Simulation summary

Q: What does r2SCAN+rVV10 give for monoclinic (P21/c) ZrO2 with Ti on 6.25% of the cation sites (clamped to the polar phase's (111) plane at -2% biaxial strain, in its own lowest orientation, one quasi-random Zr30Ti2O64 cell) (remark: the monoclinic phase is strongly distorted)?
A: The mean Ti charge state from Bader partitioning, positive for electron loss is 2.36 e, the mean Zr charge state from Bader partitioning, positive for electron loss is 2.69 e and the mean O charge state from Bader partitioning, positive for electron loss is -1.33 e.

Q: What does r2SCAN+rVV10 give for the polar Pca2₁ phase of HfO$_{2}$ with 6.25 cat.% Ti (in-plane cell vectors of the polar phase's (111) plane scaled by 0% biaxial strain, own orientation of lowest energy, one special quasi-random Hf$_{30}$Ti$_{2}$O$_{64}$ cell)?
A: The mean Ti charge state from Bader partitioning, positive for electron loss is 2.36 e, the mean Hf charge state from Bader partitioning, positive for electron loss is 2.73 e and the mean O charge state from Bader partitioning, positive for electron loss is -1.35 e.

Q: What does r2SCAN+rVV10 give for tetragonal (P42/nmc) Hf0.5Zr0.5O2 with Ti on 6.25% of the cation sites (clamped to the polar phase's (111) plane at +2% biaxial strain, in its own lowest orientation, one quasi-random Hf15Zr15Ti2O64 cell) (remark: the tetragonal cell is distorted, and is tetragonal only on average)?
A: The mean Ti charge state from Bader partitioning, positive for electron loss is 2.35 e, the mean Hf charge state from Bader partitioning, positive for electron loss is 2.73 e, the mean Zr charge state from Bader partitioning, positive for electron loss is 2.70 e and the mean O charge state from Bader partitioning, positive for electron loss is -1.35 e.

Q: What does r2SCAN+rVV10 give for monoclinic P21/c HfO$_{2}$ doped with 12.5% Ti on the cation sites (in-plane cell vectors of the polar phase's (111) plane scaled by -2% biaxial strain, own orientation of lowest energy, one special quasi-random Hf$_{28}$Ti$_{4}$O$_{64}$ cell) (remark: the monoclinic phase is strongly distorted)?
A: The mean Ti charge state from Bader partitioning, positive for electron loss is 2.36 e, the mean Hf charge state from Bader partitioning, positive for electron loss is 2.72 e and the mean O charge state from Bader partitioning, positive for electron loss is -1.34 e.

Task: estimate the r2SCAN+rVV10 result for Hf$_{0.5}$Zr$_{0.5}$O$_{2}$ in the tetragonal P42/nmc phase with 12.5% titanium substitution on the cation sublattice (cell and ions relaxed to zero stress, single Hf$_{14}$Zr$_{14}$Ti$_{4}$O$_{64}$ SQS cell) (remark: the tetragonal cell is distorted, and is tetragonal only on average).
Answer: mean Ti charge state from Bader partitioning, positive for electron loss 2.34 e, mean Hf charge state from Bader partitioning, positive for electron loss 2.73 e, mean Zr charge state from Bader partitioning, positive for electron loss 2.70 e and mean O charge state from Bader partitioning, positive for electron loss -1.33 e

Task: estimate the r2SCAN+rVV10 result for the polar Pca2₁ phase of ZrO$_{2}$ with 18.8 cat.% Ti (cell and ions relaxed to zero stress, single Zr$_{26}$Ti$_{6}$O$_{64}$ SQS cell).
Answer: mean Ti charge state from Bader partitioning, positive for electron loss 2.35 e, mean Zr charge state from Bader partitioning, positive for electron loss 2.69 e and mean O charge state from Bader partitioning, positive for electron loss -1.31 e

Q: What does DFT-r2SCAN give for cubic titanium mononitride (space group Fm-3m)?
A: The mean net atomic charge of Ti from Bader (QTAIM) analysis is 1.83 e and the mean net atomic charge of N from Bader (QTAIM) analysis is -1.83 e.

Q: What does r2SCAN+rVV10 give for HfO$_{2}$ in the tetragonal P42/nmc phase with 6.25% titanium substitution on the cation sublattice (cell and ions relaxed to zero stress, single Hf$_{30}$Ti$_{2}$O$_{64}$ SQS cell)?
A: The mean Ti charge state from Bader partitioning, positive for electron loss is 2.33 e, the mean Hf charge state from Bader partitioning, positive for electron loss is 2.74 e and the mean O charge state from Bader partitioning, positive for electron loss is -1.36 e.

Task: estimate the DFT-r2SCAN result for tetragonal TaTiN$_{2}$ (space group I4$_{1}$/amd) (chemically ordered alloy).
Answer: mean net atomic charge of Ti from Bader (QTAIM) analysis 1.74 e, mean net atomic charge of Ta from Bader (QTAIM) analysis 2.06 e and mean net atomic charge of N from Bader (QTAIM) analysis -1.90 e

Q: What does r2SCAN+rVV10 give for the polar Pca2₁ phase of HfO$_{2}$ with 9.38 cat.% Ti (cell and ions relaxed to zero stress, single Hf$_{29}$Ti$_{3}$O$_{64}$ SQS cell)?
A: The mean Ti charge state from Bader partitioning, positive for electron loss is 2.36 e, the mean Hf charge state from Bader partitioning, positive for electron loss is 2.73 e and the mean O charge state from Bader partitioning, positive for electron loss is -1.35 e.

Task: estimate the r2SCAN+rVV10 result for antipolar Pbca-Hf$_{0.5}$Zr$_{0.5}$O$_{2}$ with 6.25% of the host cations replaced by titanium (cell and ions relaxed to zero stress, single Hf$_{15}$Zr$_{15}$Ti$_{2}$O$_{64}$ SQS cell).
Answer: mean Ti charge state from Bader partitioning, positive for electron loss 2.36 e, mean Hf charge state from Bader partitioning, positive for electron loss 2.73 e, mean Zr charge state from Bader partitioning, positive for electron loss 2.69 e and mean O charge state from Bader partitioning, positive for electron loss -1.34 e

Q: What does r2SCAN+rVV10 give for antipolar Pbca-Hf$_{0.5}$Zr$_{0.5}$O$_{2}$ with 3.12% of the host cations replaced by titanium (cell and ions relaxed to zero stress, single Zr$_{16}$Hf$_{15}$TiO$_{64}$ SQS cell)?
A: The mean Ti charge state from Bader partitioning, positive for electron loss is 2.36 e, the mean Hf charge state from Bader partitioning, positive for electron loss is 2.73 e, the mean Zr charge state from Bader partitioning, positive for electron loss is 2.69 e and the mean O charge state from Bader partitioning, positive for electron loss is -1.35 e.